With r2SCAN, we obtain for EuZn$_{2}$SiGe in Cmcm (remark: doubtful: it includes the strain energy of another functional's geometry) a ΔE$_{mix}$ vs. I4/mmm EuZn$_{2}$Si$_{2}$ and I4/mmm EuZn$_{2}$Ge$_{2}$ of 1.191 meV/atom.